Simulation summary

GeCrTe3, sheet / DFT-PBEsol / cell length a 6.799 Å / thickness d from the bottommost to the topmost atom 3.390 Å
CaO$_6$Sn$_2$Sr (I-42m) / DFT-PBEsol / cell length a 5.609 Å / lattice parameter c 8.205 Å / mass density 5.933 g/cc / average distance from each atom to its closest neighbor 2.145 Å / avg. distance from Sn to its 6 NNs 2.055 Å
Nb2W3C2N3 (P3m1) / DFT-PBEsol / cell length a 2.913 Å / lattice parameter c 14.23 Å
GaInSSe (R3m) / PBE+D3(BJ) / cell length a 3.819 Å / lattice parameter c 23.95 Å / mass density 4.867 g/cc / average distance from each atom to its closest neighbor 2.507 Å / average interlayer spacing 7.984 Å